Simulation summary

With r2SCAN+rVV10, we obtain for orthorhombic Br5 In1 K2 Pb1 (Cmc2$_{1}$, No. 36) a first-neighbor distance r(Pb–Br) of 2.96 Å, a first-neighbor distance r(In–Br) of 3.03 Å and a first-neighbor distance r(K–Br) of 3.19 Å.

Calculations on cubic Ca1 Cu3 Ga2 Nb2 O12 (Pn-3, No. 201) with r2SCAN+U yield a first-neighbor distance r(Cu–O) of 1.97 Å, a first-neighbor distance r(Ga–O) of 1.98 Å, a first-neighbor distance r(Nb–O) of 1.99 Å and a first-neighbor distance r(Ca–O) of 2.62 Å.

Calculations on SiCH₂Cl₃ (P2₁/c, no. 14) with r2SCAN+rVV10 yield a first-neighbor distance r(C–H) of 1.10 Å, a first-neighbor distance r(Si–C) of 1.85 Å and a first-neighbor distance r(Si–Cl) of 2.04 Å.

Calculations on triclinic C$_{2}$H$_{18}$MnN$_{2}$O$_{12}$S$_{2}$ (P-1, No. 2) with r2SCAN+U+rVV10 yield a first-neighbor distance r(H–O) of 0.98 Å, a first-neighbor distance r(N–H) of 1.03 Å, a first-neighbor distance r(H–C) of 1.09 Å, a first-neighbor distance r(S–O) of 1.48 Å and a first-neighbor distance r(Mn–O) of 2.17 Å.

Calculations on tetragonal Cs2 Cu2 Se4 Ti1 (P4$_{2}$/mcm, No. 132) with r2SCAN+rVV10 yield a first-neighbor distance r(Ti–Se) of 2.40 Å, a first-neighbor distance r(Cu–Se) of 2.46 Å and a first-neighbor distance r(Cs–Se) of 3.66 Å.

With DFT (r2SCAN), we obtain for tetragonal Ho11 In6 Si4 (I4/mmm, No. 139) a first-neighbor distance r(Ho–Si) of 2.79 Å, a d$_{NN}$(In–In) of 2.92 Å and a first-neighbor distance r(Ho–In) of 3.06 Å.

With DFT (r2SCAN), we obtain for triclinic Ir2 Mo1 Ni8 (P-1, No. 2) a d$_{NN}$(Ni–Ni) of 2.48 Å, a first-neighbor distance r(Ni–Ir) of 2.50 Å and a first-neighbor distance r(Mo–Ni) of 2.52 Å.

Calculations on Rb2UBr4F2 (C2/m) with r2SCAN+U yield a first-neighbor distance r(U–F) of 2.08 Å, a first-neighbor distance r(U–Br) of 2.85 Å and a first-neighbor distance r(Rb–F) of 3.03 Å.

Calculations on orthorhombic Li2 Se3 Si1 (Cmc2$_{1}$, No. 36) with DFT (r2SCAN) yield a first-neighbor distance r(Si–Se) of 2.22 Å and a first-neighbor distance r(Li–Se) of 2.53 Å.

Calculations on orthorhombic In3 N2 Y7 (Cmmm, No. 65) with DFT (r2SCAN) yield a first-neighbor distance r(Y–N) of 2.36 Å and a first-neighbor distance r(Y–In) of 3.25 Å.

Calculations on tetragonal Mg1 Pd4 Zn8 (I4/mmm, No. 139) with DFT (r2SCAN) yield a first-neighbor distance r(Pd–Zn) of 2.55 Å and a first-neighbor distance r(Mg–Zn) of 2.89 Å.

Calculations on C14 TiFe$_{2}$ with DFT (r2SCAN) yield a d$_{NN}$(Fe–Fe) of 2.39 Å and a first-neighbor distance r(Ti–Fe) of 2.80 Å.